First-principles data

With r2SCAN, we obtain for an In substitutional in Mo (No. 229) an Ω$_{rel}$ (supercell size: 216 sites) of 4.0 Å^3, a minimum interatomic distance between the defect atom and Mo of 2.81 angstrom and a Bader charge on the In point-defect atom of -0.07 e.